First-principles data

We ran r2SCAN, contact part on tetragonal FeNi3 in I4/mmm (element: Fe) and found that its contact hyperfine field at Fe is 12.6 T.